Computed values

* a-InGaZnO₄ (cooling rate 270 K/ps), Ga atom (bonded to 4 O; 3.65 Å from the defect) at interstitial H (charge +1; as a hydroxyl; nearest metals In at 2.7 Å, Zn at 2.8 Å, In at 2.8 Å, In at 3.1 Å and In at 3.1 Å): r2SCAN (remark: not checked against measurements; a learned potential made the glass; includes a lasting rearrangement of the glass; without the cell's charged background, about 0.2 eV higher per unit of positive charge; with the core hole its sign may differ) initial-state Ga 1s core-level shift (CLS) from the mean Ga binding energy in the defect-free film 0.66 eV, initial-state Ga 1s core-level shift (CLS) from the same atom's binding energy in the pristine structure 0.00 eV